| formula | symmetry | system | theory | remark | result |
|---|---|---|---|---|---|
| rhombohedral In3GaSe2S2 | R3m | biaxially strained by +2% in the (0001) plane | r2SCAN+D3(BJ)-ATM | - | energy relative to the unstrained structure 6.474 meV/atom; average in-plane normal stress (+ tensile, − compressive) 1.867 GPa |
| tetragonal PdNi2Ga | P4/mmm | biaxially strained by +1.6% in the (110) plane, cell otherwise fixed | hybrid DFT (HSE06) | doubtful: it relaxed to a cell whose proportions differ from the given one's by over 8% | calculated E_gap 0.00 eV |
| tetragonal Rh4Ni | I4/m | - | DFT (PBEsol) | without LO-TO splitting | maximum zone-center phonon frequency (no LO-TO splitting) 238 cm-1 |
| trigonal Mg3HgZn4S8 | P3m1 | - | PET-MAD-S 1.6 (machine-learned potential) | - | C44 19.77 GPa; νH 0.336; longitudinal wave velocity of the polycrystalline aggregate 5.035 km/s; transverse elastic wave velocity in the polycrystal 2.500 km/s; Debye temperature ΘD from the average sound velocity 300.3 K |
| tetragonal CdHgZn2Se4 | P-42m | - | PET-OMat-S+D3(BJ) (machine-learned potential) | - | C44 27.71 GPa; νH 0.341; longitudinal wave velocity of the polycrystalline aggregate 3.633 km/s; transverse elastic wave velocity in the polycrystal 1.785 km/s; Debye temperature ΘD from the average sound velocity 202.2 K |
| monoclinic scandium orthophosphate (ScPO4) | P2/c | - | DFT (r2SCAN) | doubtful | conduction-band effective mass 1.26 m0 |
| tetragonal La2W4SiGe3C2 | I4mm | - | DFT (PBEsol) | - | longitudinal wave velocity of the polycrystalline aggregate 5.551 km/s; transverse elastic wave velocity in the polycrystal 3.223 km/s; Debye temperature ΘD from the average sound velocity 418.4 K |
| tetragonal Mo2Ge | P4/nmm | - | DFT (LDA) | - | E_f -0.03 eV/atom |
| tetragonal K2GeCl6 | I4/m | [100], [001] shear strain component = +4.5% | DFT (r2SCAN) | - | calculated lowest direct band-gap energy E_dir 2.473 eV |
| hexagonal AgPdGa | P-6m2 | at the lattice parameters of MgPdGa | DFT (r2SCAN) | - | density of electronic states g(E) within roughly 0.2 eV on either side of the Fermi level 0.328 states/eV per atom; average band velocity magnitude at EF 9.578 10⁵ m/s; isotropically averaged Drude plasma energy 7.559 eV; intraband plasma energy for polarisation parallel to the basal plane 8.191 eV; c-axis Drude plasma frequency 6.100 eV; ρ0λ averaged over transport directions 9.456 10⁻¹⁶ Ω m² |
| orthorhombic Mo2Sn3Ge | Fmm2 | - | DFT (r2SCAN) | - | lowest q = 0 optical phonon frequency ν_opt (minus sign if imaginary) 105.1 cm-1 |
| YNi3Zn2 | Cmmm | - | DFT (PBEsol) | - | bulk modulus K 137 GPa |
| monoclinic MgZnSe2 | Cm | - | hybrid DFT (HSE06) | - | hole effective mass (harmonic mean over directions) 0.405 m0; shear modulus (VRH average) 22.02 GPa; E_VRH 58.29 GPa; largest normal-mode wavenumber at the simulation cell's Brillouin-zone center 301.2 cm-1; νH 0.323; longitudinal wave velocity of the polycrystalline aggregate 4.505 km/s |
| tetragonal LaSc2Al3 | P4/mmm | - | DFT (r2SCAN) | - | atomic volume 21.9 Å3/atom |
| Cu2HgSnSe3Te | Cm | -1.5% biaxial strain in the (010) plane | HISS+SOC | doubtful | calculated E_gap 0.48 eV |
| LiTiPtIn | F-43m | - | DFT (PBEsol) | - | E_f -0.69 eV/atom |